{"compound": "Rh3Sn", "space_group": "Pm-3m, #221", "method": "PET-OMAD-S (machine-learned potential)", "shear modulus (Hill average) [GPa]": 91.37, "Young's modulus (Hill average) [GPa]": 240.7, "elastic constant C11 [GPa]": 295.4, "elastic constant C12 [GPa]": 181.9, "elastic constant C44 [GPa]": 125.7, "Poisson's ratio (Hill average)": 0.317}
{"compound": "Cd4S3Te", "space_group": "Cm", "system": "(010) surface, 8.5 Å film", "method": "HISS+SOC", "electron affinity [eV]": 3.73}
{"compound": "ordered Ta0.6Nb0.4W", "space_group": "P2/m, #10", "method": "MACE-MPA-0 (machine-learned potential)", "remark": "without LO-TO splitting", "highest zone-center phonon [cm-1]": 232}
{"compound": "Y7LuC3N", "space_group": "R3m, #160", "method": "DFT (PBEsol)", "volume [Å³/atom]": 21.4}
{"compound": "Sr4Ti4O11", "space_group": "Pmm2", "system": "neutral O vacancy (site 5 of 5), 38-atom cell", "method": "DFT (PBEsol)", "mean outward shift of the defect site's first shell of neighbours [Å]": 0.069, "largest shift of a host atom [Å]": 0.276}
{"compound": "RuNi3Al4", "space_group": "P4/mmm, #123", "system": "Cu at the Ni position (Cu_Ni) (next to 8 Al and 6 Ni), 1 out of 12", "method": "BEEF-vdW", "density of states within about 0.4 eV of the Fermi level [states/eV per atom]": 0.447}
{"compound": "PdAgF4", "space_group": "C2/m, #12", "system": "(100) face, slab thickness = 3.6 Å", "method": "SOGGA", "density of states within about 0.2 eV of the Fermi level [states/eV per atom]": 0.306}
{"compound": "ZnHfN2", "space_group": "P3m1", "method": "HSE12", "computed band gap [eV]": 3.74}
{"compound": "Pt5AgSi", "space_group": "P4/mmm", "system": "Al substituting for Si, 1 in 4", "method": "r2SCAN meta-GGA", "lattice constant a [Å]": 3.925, "lattice constant c [Å]": 7.134, "mean distance from the doped site to its 8 nearest neighbours [Å]": 2.482, "change in volume per atom [%]": 0.476}
{"compound": "HfPd6Zn5", "space_group": "Cmmm, #65", "system": "(010) face, slab thickness = 12.0 Å", "method": "r2SCAN meta-GGA", "remark": "doubtful", "density of states within about 0.2 eV of the Fermi level [states/eV per atom]": 0.531}
{"compound": "CdHg2Zn2Se5", "space_group": "Imm2", "system": "(100) surface, 6.2 Å film", "method": "HSE06 hybrid DFT", "computed smallest direct gap [eV]": 1.656}
{"compound": "theta-CuGa2", "space_group": "P4/mmm", "system": "Ni substituting for Cu, 1 in 8", "method": "r2SCAN meta-GGA", "density of states within about 0.4 eV of the Fermi level [states/eV per atom]": 0.255}